Calculated properties

Within DFT-r2SCAN, the (100) surface of Ag2HgSI2 (Cmc21) (20.3 Å film) is found to have an EA of 4.29 eV. Within optPBE-vdW, a (110)-oriented surface of gallium orthoarsenate (C2221) (thickness t = 10.0 Å) is found to have an EA of 5.15 eV. The (110) surface of Ca2Ta2O7 (C2/m) (5.4 Å film) was studied in AM05, where its EA equals 2.40 eV. Within optB86b-vdW, a sheet of GeBi2S4 (R-3m) (1 ML) is found to have an EA of 5.25 eV.